Simulation summary

compound  space group  theory  bulk elastic modulus [GPa]
Ba₂GeNAs  P2₁/m  PBEsol  45
Sn₈Ge₄PbSi₃  Pm  PET-OMat-S (machine-learned potential)  43
La₄B₂O₂N₃  Cm  SevenNet-l3i5 (machine-learned potential)  135
Au₃ZnSn₃  R3̄  PET-OMAD-S (machine-learned potential)  56
MgLa3Pt2AuIn2  Amm2  PET-OMAD-S (machine-learned potential)  78
ordered Mg₀.₂Cd₀.₈S  I4̄m2  PBEsol  60
BeTl2SiTe4  I-42m  PET-OMat-S (machine-learned potential)  23
BaLaPSe  R3m  PBEsol  55